## (011) boundary between two Pca21 HfO2 domains whose polarizations differ by 90° and meet head to tail, a twin that exchanges b and c, by the operation (a,c,-b)
r2SCAN+rVV10 results
lav(Hf), domain interior: 2.143 Å
d_mean(Hf) at the domain wall: 2.160 Å
Hf mean bond length (moving domain wall, transition state): 2.171 Å